Cu3NbSe2S2 (Cmm2, orthorhombic), conduction electrons / HSE06+SOC / thermopower S with 1e+18 carriers/cm³ at 900 K -740 μV K⁻¹ / thermopower S with 1e+19 carriers/cm³ at 900 K -542 μV K⁻¹ / thermopower S with 1e+20 carriers/cm³ at 900 K -344 μV K⁻¹ / thermopower S with 1e+21 carriers/cm³ at 900 K -154 μV K⁻¹
BaAlSiH (P3m1, trigonal), hole-type charge carriers / r²SCAN+SOC (remark: The undoped crystal's own electrons and holes change the coefficient by 10 μV/K or more up to 10¹⁹ per cm³ at 900 K, and the second set's often at heavier doping and lower temperature too. Those values hang on the gap, and on giving electrons and holes the same relaxation time. r2SCAN usually makes a gap too narrow. HSE06 gives these bands a gap of 1.18 eV) / thermopower S with 1e+18 carriers/cm³ at 900 K 238 μV K⁻¹ / thermopower S with 1e+19 carriers/cm³ at 900 K 520 μV K⁻¹ / thermopower S with 1e+20 carriers/cm³ at 900 K 338 μV K⁻¹ / thermopower S with 1e+21 carriers/cm³ at 900 K 180 μV K⁻¹
Ruddlesden-Popper Ca3Ti2O7, hole-type charge carriers / r²SCAN+SOC (remark: The holes are so heavy that they may hop rather than move in bands, which the calculation assumes) / thermopower S with 1e+18 carriers/cm³ at 900 K 882 μV K⁻¹ / thermopower S with 1e+19 carriers/cm³ at 900 K 683 μV K⁻¹ / thermopower S with 1e+20 carriers/cm³ at 900 K 485 μV K⁻¹ / thermopower S with 1e+21 carriers/cm³ at 900 K 286 μV K⁻¹
Pt5InP (P4/mmm, tetragonal), conduction electrons / r²SCAN+SOC (remark: The undoped crystal's own electrons and holes change the coefficient by 10 μV/K or more up to 10²¹ per cm³ at 300 K, up to 10²¹ at 600 K and up to 10²¹ at 900 K, and the second set's often at heavier doping and lower temperature too. Those values hang on the overlap, and on giving electrons and holes the same relaxation time. r2SCAN can close a real gap. HSE06 gives these bands no gap) / thermopower S with 1e+18 carriers/cm³ at 900 K -7 μV K⁻¹ / thermopower S with 1e+19 carriers/cm³ at 900 K -7 μV K⁻¹ / thermopower S with 1e+20 carriers/cm³ at 900 K -8 μV K⁻¹ / thermopower S with 1e+21 carriers/cm³ at 900 K -17 μV K⁻¹
ordered GeTe0.25Se0.75 (R3m, rhombohedral), conduction electrons / r²SCAN+SOC (remark: The undoped crystal's own electrons and holes change the coefficient by 10 μV/K or more up to 10¹⁸ per cm³ at 300 K, up to 10¹⁹ at 600 K and up to 10²⁰ at 900 K, and the second set's often at heavier doping and lower temperature too. Those values hang on the gap, and on giving electrons and holes the same relaxation time. r2SCAN usually makes a gap too narrow. HSE06 gives these bands a gap of 0.21 eV) / thermopower S with 1e+18 carriers/cm³ at 900 K -8 μV K⁻¹ / thermopower S with 1e+19 carriers/cm³ at 900 K -50 μV K⁻¹ / thermopower S with 1e+20 carriers/cm³ at 900 K -171 μV K⁻¹ / thermopower S with 1e+21 carriers/cm³ at 900 K -97 μV K⁻¹
YAgW2O8 (C2/m, monoclinic), hole-type charge carriers / HSE06+SOC / thermopower S with 1e+18 carriers/cm³ at 900 K 766 μV K⁻¹ / thermopower S with 1e+19 carriers/cm³ at 900 K 568 μV K⁻¹ / thermopower S with 1e+20 carriers/cm³ at 900 K 369 μV K⁻¹ / thermopower S with 1e+21 carriers/cm³ at 900 K 169 μV K⁻¹
Ga8As7P (F-43m), electrons / HSE06+SOC / thermopower S with 1e+18 carriers/cm³ at 900 K -425 μV K⁻¹ / thermopower S with 1e+19 carriers/cm³ at 900 K -271 μV K⁻¹ / thermopower S with 1e+20 carriers/cm³ at 900 K -197 μV K⁻¹
CaAg2SiTe4 (I-42m), holes / HSE06+SOC / thermopower S with 1e+18 carriers/cm³ at 900 K 675 μV K⁻¹ / thermopower S with 1e+19 carriers/cm³ at 900 K 478 μV K⁻¹ / thermopower S with 1e+20 carriers/cm³ at 900 K 286 μV K⁻¹ / thermopower S with 1e+21 carriers/cm³ at 900 K 121 μV K⁻¹